Crystal & Space group & Case & Method & Result \\
\hline
orthorhombic Ca$_{2}$Pt$_{2}$Sn & Immm, no. 71 & (100)-oriented surface, 6.7 Å slab & PBEsol & surface energy σ 1.06 J/m^2 \\
Hf2TiRh3 & P4/mmm & - & PBEsol & lowest zone-center optical phonon frequency (negative if imaginary) 59.68 1/cm \\